Calculated properties

r2SCAN with HSE06 band edges predicts that an As atom occupying a Ge lattice site in half-Heusler TiPtGe [F-43m, cubic] (in the growth that favours it most) (remark: further charges may be stable) has a defect formation energy E^f for a mid-gap Fermi level of 0.13 eV.
r2SCAN with HSE06 band edges predicts that a missing Cl atom in monoclinic Hg2P3Cl [C2/c, monoclinic] (in the growth that favours it most) has a defect formation energy E^f for a mid-gap Fermi level of 0.18 eV.